Compound  Case  Theory  Remark  Bader effective charge of ruthenium in the ground state [e]  Ru Bader charge (core-hole state, incl. hole charge) [e]  max–min spread in initial-state Ru 3d5/2 chemical shifts among like atoms [eV]
bare Ru(0001)  surface Ru atom (bonded to 9 Ru, and to C of the adsorbate; level with the adsorbate-free surface's top heavy atom; one of 3 alike) beside the adsorbed product of the step OMe* → O* + CH3* (earlier: OMe is adsorbed alone), coverage 0.99 per nm²  r²SCAN on r²SCAN+rVV10 geometries  the product may have lower forms  0.07  -0.21  0.09